DFT results

With scalar-relativistic LDA, we obtain for an isolated system of one neutral carbon atom and one neutral strontium atom (ΔE = E_pair − ΣE_atom, lowest electronic state identified) (remark: not checked against measurements) a potential energy of interaction with the atoms 1.5 Å apart of 1.740 eV, a potential energy of interaction with the atoms 1.6 Å apart of 0.305 eV, a potential energy of interaction with the atoms 1.8 Å apart of -1.135 eV and a potential energy of interaction with the atoms 2 Å apart of -2.055 eV.
Calculations on the etch step *OH + *OH → *O + H2O(g) (H2O forming from OH and a neighbouring OH; once the site has reacted with 2 HBr) on bare (001) face of tetragonal-phase SrTiO3, terminated by a SrO plane (lateral cell area of 1.21 nm²) with ωB97M-V//r²SCAN+rVV10 (remark: not checked against measurements; the initial surface may have a lower form) yield a reaction energy including product desorption of 1.47 eV.
Calculations on a vacant O site with hydrogen introduced, located close to where amorphous Al2O3 meets the (001) face of bixbyite In2O3 (1.2 Å from interface 1 on the amorphous Al2O3 side) with HISS (remark: one site in one model; shallow levels aren't counted; the passivant doesn't stay bonded at the defect; includes a wider rearrangement of the stack; its depth differs with its charge) yield a stable net charge for EF anywhere between Ev and Ec of bixbyite In2O3 of 3 e.
Calculations on a surface Mo atom (bonded to H, O and 10 Mo; 1.2 Å below the adsorbate-free surface's top heavy atom) beside reacted imidazole (split into C3H3N2 (on Mo) and H (on Mo)) on p(2×1)-O/Mo(110) (0.5 ML, threefold hollow) (coverage 0.89 × 10¹⁴ cm⁻²) with r²SCAN ΔSCF on r²SCAN+rVV10 geometries (remark: its lab check passed, but had no case like this; other products may be lower) yield a Mo 3d5/2 core-level binding energy relative to EF (calibrated against one experimental peak) of 228.07 eV, a XPS chemical shift of Mo 3d5/2 from the substrate component of 0.17 eV, an initial-state component of the Mo 3d5/2 binding energy shift with respect to the substrate line of 0.26 eV and a final-state (screening) contribution to the Mo 3d5/2 binding energy shift from the substrate line of -0.09 eV.
With DFT (r2SCAN), we obtain for Co at the metal/ceramic-type coincidence boundary joining Cu(111) to the Si-terminated (111) face of 3C-SiC (solute substitution for Cu at a distance of 1.2 Å from the interface plane, one solute per 0.72 nm², 13:9 surface-cell coincidence, 13.9° rotation, strain on SiC -1.4% and -1.4%) (remark: not checked against measurements; an idealized interface, with no sites tried inside the SiC) a segregation energy relative to a substitutional site in bulk Cu (negative = favorable segregation) of -0.04 eV.
With hybrid DFT (HSE06), we obtain for a Sr substitutional on Cu (Sr(Cu)) in cuprite cuprous oxide (remark: spin-orbit coupling matters here, and is left out; a less sure level; may be too deep; this method missed its lab check) a (+/0) charge transition level above the VBM of 1.73 eV and a (+/0) charge transition level below the CBM of 0.30 eV.
Calculations on cyclo[CCHCHCHCH]* -> cyclo[CCCHCHCH]* + H* on Si-terminated Mo3Si(110) with harmonic transition-state theory on optB88-vdW//rev-vdW-DF2 (remark: the same calculation in rev-vdW-DF2 missed its lab check on barriers) yield a log10(kf/s⁻¹) at 200 °C of 3.1, a log10(kf/s⁻¹) at 300 °C of 4.9, a log10(kf/s⁻¹) at 400 °C of 6.2 and a log10 of the reverse rate constant in s⁻¹ at 300 °C, per site at unit coverages of 8.6.
Calculations on tungsten on a ruthenium site at an I2-type (0001) stacking fault in ruthenium (space group P63/mmc) with DFT (r2SCAN) (remark: this method missed its lab check) yield a Δγ per 1% of sites (dilute random solution estimate) of -5.2 mJ/m².
Calculations on bond scission in a free HfF2(OH)2 molecule to form HfF2(OH) and OH with CCSD(T)//ωB97X-D3(BJ) (remark: not checked against measurements) yield a BDE at 0 K of 5.77 eV.
With B3LYP-D4/C-PCM, we obtain for the first transition state in the aqueous cleavage of the Si-N bond of Si(NH2)3-NHSiF3 (a cluster model of silicon nitride) by HF (3 further explicit waters, etchant at 1 mol/L, associative path; at this point: Si-F forms) a length of the Si–N bond to the leaving group of 1.749 Å, a magnitude of the imaginary vibrational frequency of 110 cm^-1, a d(Si–F) of the forming bond of 2.518 Å and an angle between the forming bond and the leaving-group bond of 174 degrees.
With r²SCAN+rVV10, we obtain for the reaction Mo(CO)6 → Mo(CO)5* + CO (neutral ligand's displacement) on α-cristobalite SiO2(101) with 4.9 single silanols per nm² (1.63 nm² cell) (remark: not checked against measurements) a precursor-state adsorption energy before reaction (negative = bound) of -0.55 eV, an energy of the separated products relative to the separated reactants of 0.44 eV, a reaction energy from separated reactants to adsorbed products, before desorption of 0.25 eV and an energy of desorption of the gaseous product of 0.19 eV.
With r²SCAN+rVV10, we obtain for initially bare diamond(100), with symmetric dimers (2×1), after adsorbing 11.9 H per nm² (1.01 nm² cell) (remark: r2SCAN+rVV10's magnetism here may be an artefact; this method missed its lab check on level shifts) a change in vacuum level on surface modification, aligned to the potential in the slab interior of -2.03 eV.
Calculations on a surface Ru atom (bonded to 6 Al and 4 Ru, and to C and Si of the adsorbate; 0.3 Å above the adsorbate-free surface's top heavy atom) beside reacted SiMe3(NHSiMe3) (split into C5H16NSi2 (on Ru) and CH3 (on Ru)) on bare RuAl(110) (coverage 1.00 per nm²) with PBEsol ΔSCF on r²SCAN+rVV10 geometries (remark: its lab check passed, but had no case like this; other products may be lower) yield a XPS chemical shift of Ru 3d5/2 from the substrate component of 0.36 eV.
With optB88-vdW//rev-vdW-DF2, we obtain for the elementary step IrF3* → IrF2* + F* at the Al/Ir-terminated (110) surface of IrAl (remark: the same calculation in rev-vdW-DF2 missed its lab check; further bonds break past the saddle) an ETS − EIS, with the adsorbed reactant as initial state of 0.51 eV.
With B3LYP-D4/C-PCM with 12 explicit outer waters, we obtain for Hg(NH3)6²⁺ (aq) (six-coordinate octahedral, total spin 0) an average Hg–N(NH₃) bond distance of 2.472 Å, a number of hydrogen bonds donated to outer-sphere water molecules of 5 and a number of HOH···solute hydrogen bonds from the outer waters of 0.00.
Calculations on an O atom (bonded to 3 Ga; 2.43 Å from the defect) at interstitial H (charge -1; as H on metal; nearest metals Ga at 1.5 Å, Ga at 1.9 Å, Ga at 2.9 Å, Ga at 3.2 Å and Ga at 3.3 Å) in amorphous Ga2O3 with HSE06 on r²SCAN geometries (remark: such values missed their lab check; a learned potential made the glass; usually not the lowest form at this charge) yield a ¹⁷O quadrupolar coupling constant C_Q of 4.03 MHz.
Calculations on a La-site vacancy paired with a Si substitutional on La (V(La)–Si(La)) in hexagonal lanthanum oxide (space group P-3m1) (ground-state configuration in each charge state) with DFT (r2SCAN) (remark: not checked against measurements) yield a lowest principal elastic dipole moment at charge -2 and EF = Ev (positive sign: defect expands the lattice) of -11.4 eV, an elastic dipole P_mid (intermediate eigenvalue, positive for outward expansion of the crystal), charge -2, EF = VBM of -6.3 eV and a largest eigenvalue of the defect force-dipole tensor at charge -2, with the Fermi level at the valence band edge (positive when the defect expands the lattice) of -0.1 eV.
Calculations on the gas-phase reaction HfCpCl3 + Si(OH)(NH2)3 → Hf(OSi(NH2)3)CpCl2 + HCl (second reactant: a molecular model of a silanol on nitride; surface modeled: silicon nitride) with ωB97X-D3(BJ) (remark: another of the model's groups binds in the highest saddle, which may lie too low) yield an activation entropy ΔS‡ at 298 K and 1 bar for the singlet pathway from isolated reactants of -227.4 J/(mol K) and a ZPE correction to the singlet barrier height measured from the isolated reactants of -1.0 kJ/mol.
With scalar-relativistic PBE0, we obtain for an isolated system of one neutral scandium atom and one neutral platinum atom (ΔE = E_pair − ΣE_atom, lowest electronic state identified) (remark: not checked against measurements) a potential energy of interaction with the atoms 0.7 Å apart of 684.9 eV, a potential energy of interaction with the atoms 0.8 Å apart of 395.7 eV and a potential energy of interaction with the atoms 0.9 Å apart of 234.5 eV.
Calculations on gaseous Mo(CNMe) (name: (methyl isocyanide)molybdenum) with r²SCAN-D4//ωB97X-D3(BJ) (remark: not checked against measurements; a ground state's spin is unsure) yield an adiabatic ionization potential of 5.63 eV, a vertical electron affinity (VEA) of 0.58 eV and an adiabatic electron affinity (AEA) of 0.64 eV.
Calculations on an M-phase (P21/c) HfO2 (011) film with 8 layers of metal ions and vacuum on both sides (surface loading of 3 HCl for every 37 Å² of each face) with r²SCAN+rVV10 (remark: not checked against measurements) yield a d_1,2 (cation layers numbered from the surface, mean of both surfaces) of 1.533 Å, a d_2,3 (cation layers numbered from the surface, mean of both surfaces) of 2.125 Å, a d_3,4 (cation layers numbered from the surface, mean of both surfaces) of 1.548 Å and a d_4,5 (cation layers numbered from the surface, mean of both surfaces) of 2.138 Å.
With DFT (r2SCAN), we obtain for near-interface W_Ga with added F in a-SiO2/a-InGaZnO4 (model 2) (2.5 Å from interface 1 on the amorphous InGaZnO4 side) (remark: one site in one model; includes a wider rearrangement of the stack; not checked against measurements) a F binding energy relative to interstitial F 7.0 Å into a-InGaZnO4, positive if bound, EF at the VBM of a-InGaZnO4 of 0.48 eV, a binding energy relative to interstitial F 7.0 Å into amorphous InGaZnO4, bound positive, midgap Fermi level of amorphous InGaZnO4 of 1.02 eV and a binding energy (positive if bound) relative to interstitial F 7.0 Å into the amorphous InGaZnO4, Fermi level at the CBM of amorphous InGaZnO4 of 1.02 eV.
With PBE0-D3(BJ)//ωB97X-D3(BJ), we obtain for a reaction intermediate of Co(CH2CHCH2)(CO)3 + Al(CH3)2Cl → CoCl(CO)3 + Al(CH2CHCH2)(CH3)2 (ligand exchange, gas phase) (singlet spin state, old bonds retained alongside the new) (remark: not checked against measurements) a ΔH_298 with respect to the isolated reactants of 1.0 kJ/mol.
Calculations on an O atom (bonded to 2 In and 1 Ga; 2.99 Å from the defect) at interstitial H (charge -1; as H on metal; nearest metals Ga at 1.7 Å, In at 2.0 Å, In at 2.7 Å, Ga at 3.0 Å and In at 3.6 Å) in amorphous In-Ga oxide (In:Ga = 1:1) with HSE06 on r²SCAN geometries (remark: such values missed their lab check; a learned potential made the glass; usually not the lowest form at this charge; the sign means little, as η is near 1) yield a ¹⁷O quadrupolar coupling constant C_Q of -5.07 MHz.
With LC-ωPBE-D3(BJ)/SMD//B3LYP-D4, we obtain for the aqueous cleavage of the Si-Cl bond of SiH(SiH3)2-Cl (a cluster model of silicon after a halogen's etch) by HF2⁻ (3 further explicit waters, etchant at 1 mol/L, associative path) (remark: this method missed its lab check) a Gibbs free energy of the reactant complex relative to the separated reactants at 25 °C of 24.8 kJ/mol, a Gibbs free energy of the intermediate (adduct) relative to the separated reactants at 25 °C of 2.5 kJ/mol and a relative free energy of the product complex (PC) at 25 °C, with the sum of the isolated reactants set to zero of -17.2 kJ/mol.
Calculations on the reaction HCN* → CN* + H* on Si-terminated tetragonal WSi2(112) with rev-vdW-DF2 (remark: this method missed its lab check) yield an apparent activation barrier, referenced to the gas-phase reactant of -0.27 eV.
Calculations on CH2CNHCH on the (111) surface of rhodium with RPBE//rev-vdW-DF2 (remark: the same calculation in rev-vdW-DF2 missed its lab check) yield a formation energy relative to CH4(g), NH3(g) and H2(g) of 4.62 eV.
Calculations on the reaction Ru(PhEt)(Et-chd·H)* + H2 → Ru(Et-chd·H)(H2)* + PhEt (with further changes of bonds) on amorphous Al2O3 with 7.2 OH per nm², carrying the product of O-H* + Ru(PhEt)(Et-chd) → O-Ru(PhEt)(Et-chd·H)* (1.11 nm² cell, gas at 10 Pa) with transition-state theory on rev-vdW-DF2//r²SCAN+rVV10 (remark: not checked against measurements; a higher saddle may lie on the way; a lower path may exist; one patch of a glass that a learned potential made; the slab has a lower form) yield an Arrhenius activation energy of the reaction from the adsorbed state at 250 °C of 0.40 eV, a log10 of the rate constant from the adsorbed state in s⁻¹ at 250 °C of 7.8 and a lg of the reactive collision probability at the surface at 250 °C of -4.8.
With B2GP-PLYP-D3(BJ)//ωB97X-D3(BJ), we obtain for the gas-phase ion-pair formation e⁻ + Cu(OH)(Me-amd) → Cu(Me-amd)⁺ + OH⁻ + e⁻ (Me-amd: N,N'-dimethylacetamidinato) (remark: not checked against measurements) a thermochemical threshold Eth(0 K) of 7.81 eV.
Calculations on Br interstitial migration in iridium (space group Fm-3m) with r²SCAN + harmonic transition-state theory (remark: not checked against measurements; the small cell strains the interstitial, raising its energy; the small cell strains the saddle, raising its energy; most of the impurity would be trapped at vacancies, so a measured diffusivity would be lower) yield a log₁₀ D (D in m²/s) at 100 °C of -24.0, a log₁₀ D (D in m²/s) at 400 °C of -15.9, a log₁₀ D (D in m²/s) at 800 °C of -12.2, an activation energy for diffusion from the Arrhenius slope at 400 °C of 1.34 eV and a base-10 logarithm of the Arrhenius prefactor for diffusion in m²/s at 400 °C of -5.9.
Calculations on interstitial N at the coincidence interface of Al3Sc(111) with Si-terminated 3C-SiC(111) (A = 1.16 nm² per solute, coincidence lattice of 4:13 surface meshes, azimuthal rotation 13.9°, SiC strained by 4.1% and 4.1%) with DFT (PBEsol) (remark: the same calculation in r2SCAN missed its lab check; an idealized interface, with no sites tried inside the SiC; the conductor would break within itself first) yield a Rice-Wang ΔW_sep per solute, solute retained on the cleaved Al3Sc surface (< 0 embrittling) of 1.02 eV.
With PBEsol on HSE06 geometries, we obtain for a N-site vacancy paired with a Ge substitutional on Si (V(N)–Ge(Si)) in β-silicon nitride (charge 0, spin 1/2, on the N site with 3 Si at a mean 1.73 Å, about Cs symmetry, nucleus: N with 3 Si at 1.71 to 1.72 Å, 4.69 Å from the atom with the most spin) a ¹⁴N isotropic hyperfine coupling constant of 21.5 MHz, an axial part b of the ¹⁴N hyperfine interaction (A∥ = a_iso + 2b) of 4.08 MHz, a ¹⁴N NQCC of -1.91 MHz and a Voronoi spin population of the atom of 0.082 electrons.